{"compound": "hexagonal LaHf3N4", "space_group": "No. 194", "method": "DFT (r2SCAN)", "bulk modulus K [GPa]": 215}
{"compound": "orthorhombic Pd2B", "space_group": "No. 58", "method": "DFT (r2SCAN)", "bulk modulus K [GPa]": 186}
{"compound": "tetragonal BiTh2N2", "space_group": "No. 139", "method": "DFT (r2SCAN)", "bulk modulus K [GPa]": 74}
{"compound": "monoclinic Zn2V4O9", "space_group": "No. 15", "method": "r²SCAN+U", "bulk modulus K [GPa]": 99}
{"compound": "Rb2KAlO3", "space_group": "C2/m", "method": "DFT (r2SCAN)", "bulk modulus K [GPa]": 43}
{"compound": "Cu2AlS3", "space_group": "Cc", "method": "DFT (r2SCAN)", "bulk modulus K [GPa]": 87}
{"compound": "cubic Sc3GaN", "space_group": "No. 221", "method": "DFT (r2SCAN)", "bulk modulus K [GPa]": 119}
{"compound": "hexagonal tricobalt nitride", "method": "DFT (r2SCAN)", "bulk modulus K [GPa]": 203}
{"compound": "orthorhombic TiAsTe", "space_group": "No. 71", "method": "r²SCAN+rVV10", "bulk modulus K [GPa]": 92}
{"compound": "orthorhombic ScCoSn", "space_group": "No. 62", "method": "DFT (r2SCAN)", "bulk modulus K [GPa]": 88}
{"compound": "orthorhombic Mn3Rh", "space_group": "No. 63", "method": "DFT (r2SCAN)", "bulk modulus K [GPa]": 120}
{"compound": "monoclinic TlNbO4", "space_group": "No. 13", "method": "DFT (r2SCAN)", "bulk modulus K [GPa]": 150}
{"compound": "rhombohedral NaScS2", "space_group": "No. 166", "method": "DFT (r2SCAN)", "bulk modulus K [GPa]": 57}
{"compound": "Pd4B", "space_group": "C2/c", "method": "DFT (r2SCAN)", "bulk modulus K [GPa]": 170}
{"compound": "trigonal In2VSe4", "space_group": "No. 164", "method": "r²SCAN+rVV10", "bulk modulus K [GPa]": 36}
{"compound": "NiBe4Al", "space_group": "F-43m", "method": "DFT (r2SCAN)", "bulk modulus K [GPa]": 149}
{"compound": "orthorhombic Ca2Rh5B4", "space_group": "No. 69", "method": "DFT (r2SCAN)", "bulk modulus K [GPa]": 171}
{"compound": "tetragonal TaCo2B2", "space_group": "No. 139", "method": "DFT (r2SCAN)", "bulk modulus K [GPa]": 316}
{"compound": "Y3AlC", "space_group": "Pm-3m", "method": "DFT (r2SCAN)", "bulk modulus K [GPa]": 84}
{"compound": "orthorhombic TaNiSi", "space_group": "No. 62", "method": "DFT (r2SCAN)", "bulk modulus K [GPa]": 238}
{"compound": "LiVSi2O6 pyroxene", "method": "r²SCAN+U+rVV10", "bulk modulus K [GPa]": 134}
{"compound": "monoclinic BaSrSiSe4", "space_group": "No. 11", "method": "r²SCAN+rVV10", "bulk modulus K [GPa]": 32}
{"compound": "CaTiF5", "space_group": "C2/c", "method": "r²SCAN+U+rVV10", "bulk modulus K [GPa]": 77}
{"compound": "orthorhombic Ba2OBr2", "space_group": "No. 72", "method": "DFT (r2SCAN)", "bulk modulus K [GPa]": 29}